PBEsol + Landauer transport gives Ru at the Σ5 (310)[001] symmetric tilt grain boundary in bcc Mo (substituting for Mo, 3.19 solute atoms per nm²) (remark: the same calculation in r2SCAN missed its lab check on pure metals' clean boundaries; may not be converged) a solute-induced increase in specific grain boundary resistance of 0.092 fΩ m², an ASR (area-specific resistance) of 0.730 fΩ m², a mean electron reflectivity of 48.0 % and a specific Landauer conductance (per unit area) of 0.6580 ×10¹⁵ S/m².
LAK + Landauer transport gives solute carbon at the asymmetric (10 -6 -4 1)/(8 -6 -2 -9) interface between two hcp ruthenium grains misoriented by 70° (lowest-energy configuration found, 1.99 solute atoms/nm²) (remark: the same calculation in r2SCAN missed its lab check on pure metals' clean boundaries; the solute changed the boundary's structure; a lower structure may exist) a solute-induced increase in specific grain boundary resistance of -0.026 fΩ m², an ASR (area-specific resistance) of 0.739 fΩ m², a mean probability of electron backscattering into the (10 -6 -4 1) grain for incidence from that grain of 50.9 %, a mean probability of electron backscattering into the (8 -6 -2 -9) grain for incidence from that grain of 56.8 % and a specific Landauer conductance (per unit area) of 0.7287 ×10¹⁵ S/m².